Simulation summary

K2NaPO4 (I-4, no. 82)
functional: DFT (PBEsol)
electron band mass: 0.49 m_0

Cs2NaMoF6 (Fm-3m, no. 225)
functional: DFT (PBEsol)
volume: 17.0 Å3/atom

PdNiGaAl (P4mm, no. 99)
functional: SCAN
E_f: -0.69 eV per atom

TaMo4CN4 (P3m1, no. 156)
functional: DFT (PBEsol)
minimum optical phonon frequency ω_min at the Γ point (imaginary modes negative): 90.55 cm^-1
ab-plane electron-phonon resistivity at room temperature: 27.97 μΩ-cm
c-axis ρe-ph at room temperature: 35.14 μΩ-cm
electron-phonon interaction constant lambda: 0.767
electronic mean free path ℓ at room temperature: 4.553 nm